At the r²SCAN level, CaY2TiO6 in R3 (remark: doubtful) shows a conduction-band effective mass of 4.41 m_e.
At the LAK level, LuZnAsO in P4/nmm (remark: doubtful) shows a conduction-band effective mass of 0.29 m_e.
According to MS-B86bl, LiNbS3 in R3c has a conduction-band effective mass of 0.81 m_e.
At the r²SCAN level, RbAlO₂ in I-42d, no. 122 shows a conduction-band effective mass of 0.39 m_e.
According to AM05, Ba₅Sb₂OS in P4/mmm, no. 123 has a conduction-band effective mass of 0.20 m_e.
At the mTASK level, CsInS₂ in R-3m, no. 166 shows a conduction-band effective mass of 0.46 m_e.
According to r2SCAN+D3(BJ), LaSbO₄ in I4₁/a, no. 88 has a conduction-band effective mass of 0.49 m_e.
At the r2SCAN+D3(BJ)-ATM level, In₆GaP₄As₃ in R3m, no. 160 shows a conduction-band effective mass of 0.05 m_e.
According to AM05+U, SrHfP₂O₈ in P-3m1, no. 164 has a conduction-band effective mass of 0.69 m_e.
According to WC, FrCsAgInCl₆ in F-43m, no. 216 has a conduction-band effective mass of 0.26 m_e.
At the LDA level, Cs₄HFBr₂ in P2/m, no. 10 shows a conduction-band effective mass of 0.62 m_e.
At the HISS level, In₄AlPAs₄ in Imm2, no. 44 shows a conduction-band effective mass of 0.08 m_e.
At the r²SCAN level, Rb₂InBiBr₄Cl₂ in P1, no. 1 shows a conduction-band effective mass of 0.35 m_e.
At the HSE level, CaLaZnTaO6 in Cm (remark: doubtful) shows a conduction-band effective mass of 1.03 m_e.
At the r²SCAN level, KCaAs in P4/nmm shows a conduction-band effective mass of 0.27 m_e.
At the r2SCAN+D3(BJ)-ATM level, Zn3TaVO8 in Cmc21 (remark: doubtful) shows a conduction-band effective mass of 4.69 m_e.
At the MS-PBEl level, Cd₄Bi₆O₁₃ in Amm2, no. 38 (remark: doubtful) shows a conduction-band effective mass of 0.29 m_e.
At the r²SCAN level, LiCo₂GaO₄ in I-42m, no. 121 (remark: not the ground state) shows a conduction-band effective mass of 0.31 m_e.
According to r²SCAN, AgAuCaGeTe4 in I-4 has a conduction-band effective mass of 0.10 m_e.
At the SCAN level, Cs₂K₂OI₂ in I4/mmm, no. 139 shows a conduction-band effective mass of 0.36 m_e.
At the HSE level, BaSrBeAs₂ in Cmc2₁, no. 36 (remark: doubtful: the gap is so narrow that the bands may be inverted) shows a conduction-band effective mass of 0.58 m_e.
According to HSE, CsAgC₂ in P4/mmm, no. 123 has a conduction-band effective mass of 0.49 m_e.
At the HSE level, KLiMgTe₂ in I-4m2, no. 119 shows a conduction-band effective mass of 0.22 m_e.
At the r²SCAN level, ScAl₅N₆ in P3m1, no. 156 shows a conduction-band effective mass of 1.01 m_e.
According to r²SCAN, MgSc2HfO6 in R3 (remark: doubtful) has a conduction-band effective mass of 2.32 m_e.
According to GGA-PBEsol, SrBeSbH in P3m1, no. 156 has a conduction-band effective mass of 0.56 m_e.
At the BEEF-vdW level, MgAs₃P in Pc, no. 7 (remark: doubtful: the gap is so narrow that the bands may be inverted) shows a conduction-band effective mass of 0.33 m_e.
At the r²SCAN level, CaZn4Se4Te in Imm2 shows a conduction-band effective mass of 0.15 m_e.
At the WC level, Mg₃STe₂ in P-3m1, no. 164 shows a conduction-band effective mass of 0.25 m_e.
According to r²SCAN, Rb3K3OSe2 in Fmm2 has a conduction-band effective mass of 0.34 m_e.
According to LDA, Te₅Se₃O₁₆ in Pm, no. 6 has a conduction-band effective mass of 0.93 m_e.
According to HSE, Na₂YBiO₄ in P2/m, no. 10 has a conduction-band effective mass of 0.47 m_e.